Calculated properties

Calculations on Ga₃S₂SbSe₄ [Cm, No. 8] with r²SCAN yield a cell volume per atom of 26.4 Å3/atom.
Calculations on ClCs₂I₃Mg [Immm, No. 71] with HSE06 (remark: doubtful) yield a hole conductivity effective mass (directional harmonic mean) of 4.291 mₑ.
Calculations on LaO₈Ta₂Y [P2, No. 3] with PBEsol yield a polycrystalline transverse sound velocity of 2.950 km s⁻¹ and a Debye temperature from elastic constants of 419.2 K.
Calculations on Cu₂C₄N₂H₄IBr [P1, No. 1] with HSE06+D3 yield a mean separation ⟨d⟩ between iodine and its 3 closest neighbors of 2.626 Å.
Calculations on Au₂B [Pnnm, No. 58] with HSE06 yield a cell volume per atom of 15.5 Å3/atom.
With MACE-MPA-0 (machine-learned potential), we obtain for AsB₅N₂P₂ [I4̄m2, No. 119] (uniaxial [001] strain of -2%) a cell volume per atom of 9.7 Å3/atom.
Calculations on NaCl-type OSr (uniaxial [111] strain of -1.6%) with r2SCAN+D4 yield a lowest zone-center optical phonon frequency (negative if imaginary) of 219.5 cm⁻¹, a relative permittivity εr (electronic contribution, averaged over directions) of 3.525, a zero-frequency electronic refractive index (directional average) of 1.877 and an optical birefringence (extraordinary minus ordinary) of -0.007. As measured, unstrained OSr (Fm-3m) has a refractive index of 1.87 (average index). As measured, unstrained OSr (NaCl type, Fm-3m) has an electronic permittivity of 3.31.
Calculations on Ba₂Ca₂GaSn [P1̄, No. 2] with PBEsol yield a formation energy from the elements of -0.40 eV atom⁻¹.
With r2SCAN+D3(BJ)-ATM, we obtain for CdCu₂S₂SiTe₂ [C2, No. 5] (uniaxial [001] strain of +2%) a cell volume per atom of 23.0 Å3/atom.
With PET-OMat-S (machine-learned potential), we obtain for Cu₃InSe₂Sn [R3̄m, No. 166] a Voigt–Reuss–Hill shear modulus of 16.88 GPa, an E_VRH of 45.11 GPa, an elastic tensor component C11 of 65.57 GPa, an elastic tensor component C12 of 33.71 GPa, an elastic tensor component C13 of 32.36 GPa and an elastic tensor component C33 of 87.83 GPa.
Calculations on As₃CdMgSbSn₂ [Cm, No. 8] with r2SCAN+rVV10 (remark: doubtful: it includes the strain energy of another functional's geometry) yield a formation energy from the elements of -0.21 eV atom⁻¹.
Calculations on AgGa₂Pd₂Sc [P3̄m1, No. 164] with PET-OMat-S (machine-learned potential) yield a formation energy from the elements of -0.60 eV atom⁻¹.